- a shorted capacitor of tetragonal (P4mm) PbTiO3 (001) between Al(001) electrodes, 16 cation planes thick, ending in TiO2 below and PbO above, fcc Al strained to fit the film, abrupt single-domain model, polarized toward the top interface: r2SCAN+rVV10 (remark: not checked against measurements; carriers spilled into the film in r2SCAN+rVV10, so barriers and fields reflect a pinned band edge, not the interface) out-of-plane polarization in the film's middle as a share of the bulk's 107 %
- polar o-phase (Pca21) Hf0.5Zr0.5O2(001) with TiC(110) top and bottom contacts shorted together, 8 cation planes thick, ordered alloy, rock-salt TiC strained to fit the film, single domain, polarization counted from cubic fluorite: r2SCAN+rVV10 (remark: not checked against measurements; an electrode reconstructed; an interface reacted) out-of-plane polarization in the film's middle as a share of the bulk's 88 %